Relaxed structures from a DFT study of an N vacancy near the interface of Si3N4 on Si(111)

They can include metastable forms and reference structures, such as a clean host or a free molecule. Learned potentials proposed many of the starting structures, and made any amorphous part.

A periodic cell (H25N82Si172, charge -1), relaxed in r2SCAN:
279
Lattice="11.5491 0 0 0 13.3358 0 -0.9832 0.6514 26.3475" pbc="T T T"
Si 1.614 3.376 0.483
Si 7.415 6.488 0.476
Si 11.132 6.672 0.466
Si 3.603 6.88 0.632
Si 1.818 10.159 0.643
Si 11.234 0.306 0.7
Si 5.273 3.563 0.724
Si 5.72 10.213 0.718
Si 3.492 0.173 0.752
Si 9.34 10.222 0.918
Si 9.339 3.385 0.996
Si 7.51 0.168 1.126
Si 1.622 5.665 1.207
Si 11.336 8.989 1.237
Si 7.49 8.841 1.39
Si 3.713 9.084 1.453
Si 1.578 12.377 1.473
Si 5.474 12.408 1.545
Si 3.475 2.36 1.58
Si 7.266 2.455 1.61
Si 5.443 5.725 1.56
Si 9.319 5.658 1.609
Si 11.321 2.4 1.704
Si 9.45 12.406 1.79
Si 1.664 5.673 3.681
Si 11.331 9.001 3.705
Si 3.647 9.043 3.813
Si 7.456 8.971 3.791
Si 3.553 2.369 3.922
Si 7.391 2.404 3.947
Si 5.516 5.727 3.912
Si 9.353 5.705 3.941
Si 1.632 12.377 3.854
Si 5.491 12.404 3.886
Si 11.305 2.367 4.016
Si 9.433 12.377 4.072
Si 1.697 7.895 4.532
Si 3.563 4.601 4.642
Si 9.405 7.943 4.625
Si 7.427 11.238 4.6
Si 3.578 11.261 4.61
Si 1.666 1.237 4.746
Si 5.487 1.276 4.717
Si 7.423 4.61 4.728
Si 11.313 4.611 4.662
Si 5.532 7.943 4.679
Si 11.334 11.191 4.689
Si 9.334 1.288 4.751
Si 1.698 7.899 6.925
Si -0.255 4.593 7.024
Si 3.589 4.586 7.026
Si 5.521 7.945 7.03
Si 9.382 7.932 6.988
Si -0.235 11.25 7.033
Si 3.598 11.264 6.956
Si 7.417 11.266 6.976
Si 1.678 1.253 7.092
Si 5.515 1.275 7.064
Si 9.341 1.268 7.099
Si 7.447 4.605 7.07
Si 1.696 10.131 7.721
Si 9.345 10.158 7.736
Si -0.232 6.815 7.755
Si 3.606 6.799 7.798
Si 7.439 6.835 7.803
Si 5.505 10.174 7.808
Si -0.262 13.494 7.849
Si 3.613 13.457 7.807
Si 1.655 3.494 7.851
Si 5.532 3.498 7.867
Si 9.361 3.482 7.873
Si 7.408 13.475 7.874
Si 1.698 10.164 10.044
Si -0.229 6.807 10.1
Si 9.333 10.153 10.066
Si 3.636 13.449 10.142
Si 1.649 3.504 10.224
Si 9.352 3.463 10.246
Si 3.629 6.777 10.164
Si 7.417 6.824 10.153
Si 5.503 10.178 10.174
Si -0.253 13.531 10.218
Si 5.572 3.492 10.25
Si 7.402 13.471 10.27
Si -0.249 9.066 10.71
Si 3.612 2.346 10.838
Si 3.57 9.013 10.846
Si 9.359 5.727 10.867
Si 7.424 9.043 10.913
Si 9.372 12.349 10.892
Si 1.698 12.378 10.882
Si 1.686 5.744 10.999
Si -0.272 2.425 11.121
Si 5.546 5.707 11.098
Si 5.477 12.349 11.134
Si 7.452 2.337 11.173
Si -0.27 9.069 12.993
Si 3.608 2.341 13.133
Si 9.362 5.801 13.18
Si 3.502 9.035 13.159
Si 9.386 12.334 13.211
Si 1.684 12.432 13.218
Si 7.361 9.05 13.257
Si 1.778 5.807 13.38
Si -0.282 2.564 13.549
Si 5.584 5.704 13.531
Si 5.411 12.313 13.58
Si 7.48 2.306 13.65
Si 9.375 8.042 13.876
Si -0.194 11.24 13.882
Si 1.672 1.345 14.031
Si 7.46 11.242 14.05
Si 3.625 4.474 14.084
Si 5.383 8.013 14.103
Si 1.548 8.063 14.065
Si -0.243 5.03 14.19
Si 3.402 11.105 14.192
Si 9.55 1.063 14.289
Si 5.328 1.219 14.338
Si 7.63 4.671 14.324
H 7.667 11.056 15.518
N 9.735 8.227 15.572
N 0.152 11.209 15.62
N 1.969 1.437 15.735
N 3.485 3.906 15.696
H 7.147 2.217 15.801
N -0.526 5.869 15.786
N 5.109 8.334 15.789
N 1.073 8.422 15.777
N 3.001 10.428 15.808
N 9.88 13.59 15.842
N 8.051 4.896 16.015
H 9.374 9.085 15.977
N 4.787 1.263 16.057
Si 3.338 2.259 16.309
Si -0.381 7.614 16.312
Si 1.345 10.097 16.314
H 1.492 0.822 16.402
H 5.609 7.717 16.429
Si 9.694 5.061 16.603
Si -0.584 12.385 16.646
H -0.399 3.183 16.654
Si 4.279 9.549 16.692
N 7.13 2.348 16.811
N 10.167 3.406 16.77
Si 7.05 4.043 17.249
N 7.105 13.075 17.195
Si 8.806 13.392 17.188
Si 3.979 4.435 17.286
N 5.292 10.774 17.34
Si 5.972 1.187 17.354
H 3.383 12.719 17.364
N 5.578 4.73 17.468
H 8.256 7.906 17.456
N 9.67 11.925 17.667
N 0.61 13.092 17.716
H 1.979 5.542 17.791
N 3.248 2.884 17.887
H 3.363 7.768 17.933
Si 6.706 11.523 17.936
N -0.623 8.168 18.012
N 1.03 10.433 18.006
N 2.934 5.553 18.13
N 9.62 5.865 18.111
N 3.596 8.752 18.077
H 0.209 0.561 18.195
Si 9.537 2.801 18.244
N 3.195 12.364 18.298
N 9.372 1.106 18.414
Si 9.309 7.5 18.386
N 8.088 3.742 18.644
N 7.849 10.346 18.575
Si 1.575 11.987 18.649
H 10.167 5.435 18.848
Si 4.48 11.359 18.822
N 5.153 1.454 18.99
H 0.105 3.599 19.036
Si 0.179 9.324 19.029
Si 9.267 11.189 19.139
N -0.669 3.023 19.334
N 5.917 12.143 19.332
Si 3.746 2.489 19.437
H 7.349 1.059 19.52
N 5.88 8.406 19.598
Si 4.3 9.212 19.621
Si 3.103 5.457 19.839
Si 7.386 9.172 19.753
Si 8.72 0.685 19.936
H 1.666 1.48 19.928
N 8.598 7.938 19.861
N 10.464 10.201 20.005
Si 5.659 13.609 20.129
Si 7.699 4.386 20.165
N 4.022 4.014 20.325
N 6.403 5.519 20.341
N 1.343 8.971 20.327
N 8.633 12.339 20.315
N 3.954 6.822 20.429
N 1.604 11.96 20.384
N 2.424 1.887 20.469
N 1.591 6.15 20.551
Si 5.679 7.021 20.572
H 9.015 7.781 20.77
Si 10.34 3.255 20.911
N 9.225 4.603 20.922
Si 2.428 7.665 20.889
N 9.199 1.867 21.122
N 6.804 3.304 21.217
N 4.451 12.969 21.237
Si 5.459 4.349 21.257
N 7.264 9.937 21.28
Si 1.421 10.47 21.31
N 6.607 0.712 21.546
Si 2.869 12.465 21.57
N 0.271 3.957 21.715
Si 7.827 11.536 21.732
Si 10.273 10.088 21.775
Si 7.644 2.024 21.94
Si 0.632 5.61 21.855
Si 2.097 1.885 22.186
N 6.234 7.374 22.232
Si 3.771 9.478 22.15
N 2.831 10.863 22.225
Si 9.398 5.095 22.511
N 10.689 6.256 22.495
N 2.728 8.143 22.528
N 0.235 10.378 22.496
Si 5.558 13.156 22.542
Si 6.609 8.977 22.581
N 9.221 11.195 22.609
N 9.636 8.72 22.782
N 2.446 13.599 22.753
N 5.153 4.92 22.91
N 6.629 11.944 23.019
N 5.111 9.634 23.12
N 0.631 1.962 23.156
N 3.349 2.637 23.23
H 2.5 5.352 23.178
N 8.018 5.577 23.309
N 1.587 5.782 23.324
Si 0.12 3.58 23.446
N 9.963 3.7 23.432
Si 6.382 6.112 23.404
N 7.829 1.949 23.648
Si 10.466 7.482 23.661
Si 8.957 9.954 23.796
Si 1.916 7.43 23.865
Si 3.321 1.024 24.009
Si 4.378 3.797 24.024
N 4.996 13.891 23.994
N 7.337 9.559 24.103
Si 6.015 10.715 24.086
N 0.408 8.175 24.2
Si 0.244 9.923 24.169
Si 6.386 1.523 24.543
Si 9.137 2.713 24.571
Si 0.605 1.734 24.866
N 5.598 2.95 24.909
N 10.234 10.21 24.91
Si 8.319 5.716 24.993
H 3.882 7.79 25.005
H 2.116 11.137 24.979
N 9.657 6.873 25.137
N 0.65 3.492 25.151
H 6.273 3.642 25.233
N 6.692 6.432 25.184
N 2.93 7.528 25.241
N 10.364 1.484 25.328
H 3.321 5.495 25.349
N 1.206 10.794 25.259
H 10.215 11.16 25.265
H 5.01 12.306 25.252
N 2.171 0.98 25.361
N 3.837 4.625 25.416
N 5.134 11.304 25.407
N 8.515 4.052 25.596
H 7.7 13.313 25.584
N 7.102 0.753 25.843
H 8.165 11.274 25.834

A periodic cell (H25N82Si172, charge -1), relaxed in r2SCAN:
279
Lattice="11.5491 0 0 0 13.3358 0 -0.9832 0.6514 26.3475" pbc="T T T"
Si 7.406 6.495 0.457
Si 11.115 6.668 0.451
Si 1.616 3.374 0.586
Si 11.25 0.308 0.702
Si 5.286 3.542 0.732
Si 3.553 6.813 0.683
Si 1.727 10.184 0.71
Si 5.679 10.211 0.744
Si 3.507 0.176 0.774
Si 9.305 10.214 0.923
Si 9.336 3.378 1.008
Si 7.518 0.159 1.126
Si 1.573 5.655 1.281
Si 11.284 8.976 1.262
Si 7.456 8.839 1.4
Si 3.661 9.066 1.411
Si 1.582 12.4 1.512
Si 3.49 2.355 1.626
Si 7.268 2.44 1.609
Si 5.442 5.71 1.562
Si 9.301 5.656 1.597
Si 5.476 12.409 1.566
Si 11.305 2.387 1.739
Si 9.457 12.401 1.783
Si 1.635 5.675 3.724
Si 11.308 8.997 3.716
Si 3.63 9.036 3.782
Si 7.444 8.967 3.797
Si 7.383 2.401 3.947
Si 5.512 5.726 3.913
Si 9.341 5.706 3.934
Si 1.632 12.401 3.874
Si 5.488 12.408 3.899
Si 3.557 2.372 3.955
Si 11.291 2.363 4.043
Si 9.428 12.379 4.066
Si 1.683 7.903 4.539
Si 3.556 4.607 4.65
Si 9.39 7.939 4.632
Si 7.423 11.238 4.596
Si 3.571 11.255 4.599
Si 5.487 1.276 4.734
Si 7.417 4.606 4.724
Si 11.289 4.608 4.683
Si 5.512 7.945 4.673
Si 11.332 11.2 4.676
Si 1.661 1.25 4.771
Si 9.321 1.285 4.759
Si 1.689 7.909 6.929
Si 3.592 11.266 6.944
Si 3.583 4.592 7.028
Si 11.281 4.597 7.039
Si 5.51 7.949 7.024
Si 9.376 7.933 6.989
Si -0.235 11.265 7.012
Si 7.415 11.271 6.969
Si 1.673 1.266 7.108
Si 5.514 1.277 7.073
Si 9.332 1.272 7.103
Si 7.442 4.604 7.063
Si 1.686 10.143 7.712
Si 9.354 10.169 7.705
Si -0.238 6.821 7.761
Si 3.597 6.802 7.795
Si 7.432 6.833 7.787
Si 5.498 10.181 7.792
Si -0.27 13.503 7.845
Si 3.608 13.46 7.802
Si 1.649 3.505 7.861
Si 5.527 3.501 7.863
Si 9.351 3.486 7.883
Si 7.405 13.476 7.877
Si 1.687 10.181 10.03
Si 9.357 10.177 10.023
Si -0.23 6.814 10.104
Si 7.419 6.825 10.131
Si 3.633 13.459 10.134
Si 1.646 3.515 10.232
Si 5.57 3.496 10.241
Si 3.623 6.777 10.156
Si 5.5 10.187 10.153
Si -0.261 13.547 10.211
Si 9.346 3.471 10.254
Si 7.402 13.477 10.266
Si -0.25 9.074 10.71
Si 3.61 2.355 10.839
Si 3.557 9.019 10.804
Si 7.453 9.064 10.82
Si 9.357 5.737 10.87
Si 1.689 12.398 10.87
Si 9.372 12.358 10.886
Si 1.682 5.752 11.011
Si -0.276 2.437 11.124
Si 5.549 5.709 11.078
Si 5.475 12.358 11.117
Si 7.446 2.342 11.174
Si -0.269 9.085 12.996
Si 3.608 2.357 13.135
Si 3.476 9.044 13.105
Si 7.41 9.084 13.133
Si 9.36 5.817 13.187
Si 9.384 12.341 13.206
Si 1.667 12.473 13.201
Si 1.773 5.81 13.397
Si 5.596 5.715 13.503
Si 7.476 2.308 13.648
Si -0.291 2.579 13.555
Si 5.404 12.324 13.554
Si 5.441 8.057 13.909
Si 9.371 8.059 13.876
Si -0.19 11.257 13.879
Si 1.671 1.382 14.048
Si 7.45 11.243 14.018
Si 3.64 4.492 14.084
Si 1.535 8.065 14.067
Si 3.382 11.13 14.117
Si -0.254 5.045 14.208
Si 9.547 1.069 14.284
Si 5.316 1.22 14.345
Si 7.634 4.67 14.325
N 5.366 8.584 15.544
H 7.643 11.024 15.485
N 9.681 8.243 15.594
N 0.172 11.225 15.613
N 3.534 3.923 15.699
N 3.002 10.443 15.736
N 1.964 1.492 15.755
H 7.06 2.212 15.777
N -0.552 5.894 15.816
N 1.04 8.43 15.788
N 9.88 13.586 15.834
N 8.063 4.87 16.02
H 9.351 9.126 15.975
N 4.78 1.256 16.072
H 6.06 8.174 16.167
Si 3.355 2.285 16.328
Si -0.424 7.632 16.321
Si 1.351 10.103 16.306
H 1.536 0.826 16.408
Si 4.342 9.571 16.493
H -0.347 3.216 16.637
Si 9.69 5.05 16.623
Si -0.554 12.401 16.644
N 7.131 2.316 16.788
N 10.216 3.411 16.772
N 7.085 13.057 17.232
Si 8.803 13.364 17.176
Si 7.081 4.001 17.253
Si 4.024 4.461 17.287
Si 5.963 1.183 17.374
H 3.328 7.622 17.425
N 5.298 10.653 17.403
N 5.626 4.709 17.507
H 8.195 7.903 17.54
H 3.494 12.447 17.459
N 9.7 11.913 17.649
H 2.024 5.604 17.717
N 3.684 8.54 17.681
N 0.665 13.074 17.717
N 3.286 2.933 17.903
N 1.012 10.401 18.004
Si 6.651 11.529 17.953
N 2.978 5.624 18.061
N 10.856 8.161 18.057
H 0.286 0.546 18.208
Si 9.604 2.744 18.224
N 9.559 5.838 18.155
N 9.396 1.066 18.394
Si 9.268 7.466 18.423
N 3.229 12.128 18.387
N 7.874 10.384 18.527
N 8.144 3.648 18.625
Si 1.577 11.944 18.686
H 10.049 5.376 18.914
Si 4.466 11.055 18.943
N 5.157 1.448 19.013
H 0.158 3.534 19.044
Si 0.139 9.332 19.044
Si 9.282 11.219 19.131
Si 4.411 8.613 19.217
N -0.621 2.954 19.324
N 6.088 8.227 19.399
N 5.841 12.039 19.378
H 7.363 1.085 19.506
Si 3.803 2.614 19.464
Si 7.337 9.324 19.711
Si 3.147 5.723 19.768
Si 8.717 0.678 19.915
H 1.766 1.601 19.944
N 8.447 7.827 20.008
N 10.401 10.166 20.003
Si 5.603 13.548 20.14
Si 7.766 4.208 20.166
N 3.727 7.347 20.157
N 4.084 4.244 20.273
N 6.605 5.464 20.321
N 1.282 9.019 20.338
N 8.624 12.339 20.288
N 1.54 11.998 20.415
N 2.507 2.012 20.505
Si 6.767 7.081 20.486
N 1.621 6.175 20.601
H 9.041 7.913 20.844
Si 10.394 3.194 20.908
N 9.252 4.512 20.935
Si 2.274 7.754 20.981
N 9.212 1.838 21.113
N 6.758 3.236 21.215
Si 5.513 4.439 21.248
N 7.118 10.005 21.24
Si 1.444 10.485 21.311
N 4.43 13.019 21.281
N 6.667 0.606 21.531
Si 2.864 12.441 21.602
N 0.252 3.935 21.676
Si 7.769 11.586 21.731
Si 0.584 5.569 21.787
Si 10.294 10.119 21.79
Si 7.654 1.97 21.94
N 2.94 10.777 22.042
Si 2.17 1.934 22.213
N 6.475 7.41 22.159
N 10.664 6.28 22.422
Si 9.435 5.052 22.516
N 0.258 10.387 22.519
N 2.621 8.058 22.624
Si 6.468 9.038 22.576
N 9.18 11.191 22.567
Si 5.557 13.15 22.572
N 9.63 8.726 22.726
N 2.458 13.621 22.773
N 5.194 5.004 22.889
N 6.579 11.907 23.056
N 0.751 2.113 23.212
N 3.443 2.661 23.222
H 2.344 5.171 23.283
N 8.04 5.514 23.303
Si 3.279 9.646 23.348
N 5.018 9.561 23.292
N 1.417 5.596 23.367
Si 6.449 6.15 23.385
Si 0.251 3.749 23.523
N 10.064 3.761 23.508
N 7.899 1.938 23.637
Si 10.427 7.484 23.634
Si 8.934 9.944 23.759
Si 1.799 7.321 23.929
N 5.036 0.593 24.011
Si 3.357 1.047 24.032
Si 4.459 3.827 24.013
N 7.326 9.557 24.065
Si 0.269 9.919 24.212
Si 5.999 10.684 24.159
N 0.342 8.144 24.256
Si 6.444 1.548 24.541
Si 9.211 2.722 24.577
Si 0.66 1.805 24.902
N 5.707 3.007 24.865
N 10.199 10.178 24.878
Si 8.331 5.684 24.99
H 3.778 7.476 25.043
N 9.646 6.853 25.117
H 2.054 10.954 25.125
H 6.395 3.683 25.19
N 6.712 6.446 25.157
N 10.414 1.504 25.335
N 0.688 3.526 25.265
N 2.821 7.254 25.302
N 1.056 10.927 25.341
H 10.174 11.114 25.264
H 5.13 12.36 25.34
N 2.219 1.026 25.387
N 3.869 4.585 25.419
H 3.268 5.405 25.381
N 5.191 11.353 25.48
N 8.521 4.033 25.61
H 7.711 13.312 25.588
N 7.132 0.765 25.848
H 8.148 11.257 25.837

A periodic cell (H25N82Si172, net moment 1 μB), relaxed in r2SCAN:
279
Lattice="11.5491 0 0 0 13.3358 0 -0.9832 0.6514 26.3475" pbc="T T T"
Si 1.614 3.376 0.479
Si 7.417 6.485 0.471
Si 11.133 6.672 0.461
Si 3.603 6.88 0.629
Si 1.819 10.158 0.638
Si 3.49 0.173 0.748
Si 11.231 0.307 0.696
Si 5.271 3.564 0.717
Si 5.721 10.214 0.715
Si 9.34 10.223 0.914
Si 9.338 3.385 0.993
Si 7.51 0.168 1.125
Si 1.624 5.666 1.206
Si 11.338 8.991 1.227
Si 7.493 8.841 1.388
Si 3.717 9.085 1.453
Si 1.579 12.378 1.473
Si 5.474 12.409 1.545
Si 3.478 2.362 1.578
Si 7.267 2.457 1.609
Si 5.447 5.726 1.557
Si 9.323 5.66 1.608
Si 11.325 2.401 1.702
Si 9.451 12.407 1.787
Si 1.663 5.673 3.676
Si 11.33 9.001 3.697
Si 3.646 9.043 3.81
Si 7.456 8.971 3.786
Si 3.553 2.369 3.917
Si 7.39 2.406 3.945
Si 5.515 5.727 3.907
Si 9.352 5.706 3.938
Si 1.63 12.377 3.851
Si 5.49 12.404 3.883
Si 11.303 2.367 4.012
Si 9.432 12.377 4.069
Si 1.697 7.896 4.528
Si 3.564 4.603 4.639
Si 9.407 7.945 4.622
Si 7.428 11.238 4.598
Si 3.578 11.262 4.609
Si 1.667 1.238 4.743
Si 5.488 1.277 4.715
Si 9.334 1.289 4.749
Si 7.425 4.612 4.726
Si 11.315 4.613 4.66
Si 5.534 7.944 4.677
Si 11.334 11.19 4.686
Si 1.696 7.898 6.92
Si -0.256 4.593 7.02
Si 3.588 4.586 7.021
Si 5.521 7.945 7.026
Si 9.38 7.932 6.983
Si -0.237 11.25 7.029
Si 3.597 11.263 6.954
Si 7.415 11.266 6.972
Si 1.677 1.253 7.086
Si 5.514 1.275 7.06
Si 9.34 1.267 7.096
Si 7.446 4.606 7.066
Si 1.698 10.13 7.719
Si 9.346 10.159 7.736
Si 1.656 3.494 7.848
Si -0.231 6.817 7.753
Si 3.607 6.8 7.795
Si 7.441 6.835 7.802
Si 5.507 10.174 7.807
Si -0.261 13.494 7.846
Si 3.614 13.457 7.806
Si 5.533 3.499 7.864
Si 9.363 3.483 7.87
Si 7.409 13.475 7.873
Si 1.697 10.163 10.04
Si -0.232 6.806 10.095
Si 9.33 10.153 10.064
Si 3.636 13.447 10.138
Si 1.646 3.503 10.219
Si 5.57 3.491 10.245
Si 9.349 3.46 10.241
Si 3.627 6.775 10.158
Si 7.414 6.823 10.15
Si 5.502 10.177 10.171
Si -0.254 13.532 10.214
Si 7.399 13.469 10.266
Si -0.246 9.067 10.712
Si 3.613 2.347 10.838
Si 3.573 9.012 10.849
Si 9.362 5.726 10.867
Si 7.426 9.043 10.915
Si 1.7 12.378 10.882
Si 9.375 12.351 10.895
Si 1.687 5.744 10.997
Si -0.271 2.426 11.121
Si 5.547 5.707 11.098
Si 5.479 12.348 11.135
Si 7.453 2.337 11.174
Si -0.277 9.07 12.992
Si 3.604 2.338 13.13
Si 9.353 5.796 13.178
Si 3.498 9.034 13.159
Si 9.381 12.331 13.212
Si 1.685 12.427 13.213
Si 7.355 9.047 13.256
Si 1.772 5.81 13.374
Si -0.285 2.564 13.545
Si 5.578 5.703 13.527
Si 7.475 2.301 13.645
Si 5.408 12.31 13.577
Si 9.377 8.042 13.882
Si -0.189 11.242 13.891
Si 1.677 1.341 14.037
Si 3.628 4.472 14.089
Si 5.384 8.013 14.111
Si 1.549 8.069 14.075
Si 7.463 11.239 14.057
Si -0.241 5.041 14.202
Si 3.407 11.105 14.202
Si 9.56 1.062 14.3
Si 5.33 1.219 14.345
Si 7.633 4.671 14.332
H 7.671 11.055 15.524
N 9.738 8.226 15.572
N 0.155 11.212 15.623
N 1.971 1.43 15.736
N 3.481 3.905 15.696
H 7.147 2.215 15.801
N -0.524 5.871 15.79
N 5.108 8.331 15.793
N 1.074 8.425 15.78
N 3.003 10.427 15.809
N 9.883 13.59 15.845
N 8.055 4.893 16.016
H 9.354 9.067 15.991
N 4.788 1.263 16.056
Si 3.338 2.258 16.314
Si -0.379 7.617 16.322
Si 1.347 10.1 16.323
H 1.488 0.822 16.407
H 5.599 7.708 16.434
Si 9.698 5.06 16.613
H -0.393 3.187 16.666
Si 4.282 9.549 16.701
Si -0.58 12.385 16.656
N 7.13 2.347 16.81
N 10.17 3.404 16.771
N 7.105 13.073 17.193
Si 8.806 13.389 17.192
Si 7.051 4.04 17.251
Si 3.978 4.436 17.29
N 5.293 10.774 17.34
Si 5.973 1.185 17.359
H 3.384 12.718 17.364
N 5.579 4.731 17.456
H 8.261 7.907 17.457
N 9.67 11.923 17.668
N 0.612 13.097 17.72
H 1.978 5.54 17.793
N 3.25 2.884 17.888
H 3.362 7.769 17.937
Si 6.707 11.521 17.94
N -0.622 8.17 18.013
N 1.029 10.437 18.009
N 2.935 5.555 18.129
N 9.624 5.865 18.116
N 3.593 8.753 18.08
H 0.207 0.563 18.201
Si 9.539 2.798 18.247
N 3.196 12.363 18.297
N 9.372 1.105 18.415
Si 9.311 7.501 18.393
N 8.089 3.743 18.642
N 7.851 10.344 18.576
Si 1.577 11.99 18.654
Si 4.481 11.359 18.825
H 10.13 5.421 18.874
N 5.153 1.453 18.989
H 0.103 3.604 19.039
Si 0.18 9.326 19.035
Si 9.267 11.188 19.142
N -0.668 3.021 19.335
N 5.918 12.144 19.332
Si 3.745 2.489 19.441
H 7.35 1.058 19.52
N 5.88 8.406 19.596
Si 4.3 9.212 19.626
Si 3.103 5.458 19.84
Si 7.386 9.172 19.755
Si 8.721 0.684 19.939
H 1.663 1.483 19.928
N 8.597 7.937 19.865
N 10.465 10.2 20.007
Si 5.659 13.609 20.131
Si 7.699 4.385 20.165
N 4.022 4.014 20.322
N 6.402 5.519 20.338
N 1.345 8.972 20.328
N 8.633 12.338 20.316
N 3.954 6.824 20.428
N 1.605 11.961 20.386
N 2.423 1.887 20.469
N 1.592 6.15 20.551
Si 5.679 7.021 20.571
H 9.013 7.781 20.776
Si 10.34 3.254 20.913
N 9.226 4.603 20.919
Si 2.428 7.665 20.89
N 9.199 1.867 21.123
N 6.804 3.303 21.215
N 4.452 12.968 21.238
Si 5.459 4.349 21.255
N 7.264 9.938 21.282
Si 1.423 10.47 21.313
N 6.608 0.711 21.547
Si 2.87 12.465 21.572
N 0.272 3.957 21.714
Si 7.827 11.536 21.735
Si 10.274 10.089 21.777
Si 7.644 2.024 21.94
Si 0.633 5.61 21.854
Si 2.096 1.884 22.186
N 6.234 7.374 22.231
Si 3.771 9.478 22.154
N 2.833 10.864 22.228
Si 9.399 5.096 22.509
N 10.689 6.256 22.493
N 2.727 8.143 22.528
N 0.236 10.378 22.497
Si 5.559 13.156 22.544
Si 6.61 8.976 22.583
N 9.221 11.195 22.611
N 9.636 8.72 22.782
N 2.446 13.599 22.753
N 5.153 4.919 22.908
N 6.629 11.944 23.022
N 5.112 9.632 23.124
N 0.629 1.962 23.155
N 3.347 2.637 23.23
H 2.503 5.356 23.174
N 8.018 5.577 23.306
N 1.588 5.782 23.324
Si 0.121 3.581 23.444
N 9.963 3.701 23.43
Si 6.382 6.111 23.4
N 7.827 1.951 23.648
Si 10.467 7.482 23.659
Si 8.957 9.953 23.798
Si 1.915 7.43 23.864
Si 3.321 1.024 24.007
Si 4.377 3.798 24.021
N 4.996 13.892 23.995
N 7.337 9.558 24.106
Si 6.016 10.714 24.087
N 0.408 8.174 24.202
Si 0.245 9.922 24.169
Si 6.384 1.526 24.543
Si 9.135 2.714 24.568
Si 0.604 1.733 24.863
N 5.595 2.953 24.912
N 10.235 10.211 24.913
Si 8.32 5.715 24.989
H 3.881 7.799 25.003
H 2.113 11.147 24.973
N 9.657 6.872 25.135
N 0.649 3.491 25.151
H 6.272 3.646 25.23
N 6.692 6.43 25.183
N 2.93 7.532 25.241
H 5.009 12.306 25.25
N 10.363 1.485 25.327
H 3.313 5.494 25.345
N 1.208 10.794 25.258
H 10.217 11.166 25.256
N 2.17 0.98 25.361
N 3.834 4.627 25.413
N 5.136 11.305 25.408
N 8.516 4.053 25.596
H 7.697 13.315 25.581
N 7.102 0.755 25.843
H 8.163 11.276 25.831
